crystal	system	theory	remark	result
clean (111) facet of bixbyite-structured Y2O3	C atom (in CH3O; bonded to 3 H and O) of reacted MeOH (split into CH3O (on Y) and H (on O)), surface coverage 0.52 nm⁻²	r2SCAN+rVV10	other products may be lower	shortest C–H bond 1.10 Å; maximum bond distance r_max(C–H) 1.11 Å; C–O bond length 1.40 Å; Δz above the uppermost heavy atom of the adsorbate-free surface 1.4 Å
bare Ta(110) surface	C atom (in C2H5N; bonded to 3 H and N) of reacted SiMe2(NMe2)2 (split into C4H12NSi (on Ta), C2H5N (on Ta) and H (on Ta)), surface coverage 0.81 nm⁻²	r2SCAN+rVV10	other products may be lower	shortest C–H bond 1.09 Å; maximum bond distance r_max(C–H) 1.10 Å; C–N bond length 1.47 Å; Δz above the uppermost heavy atom of the adsorbate-free surface 2.9 Å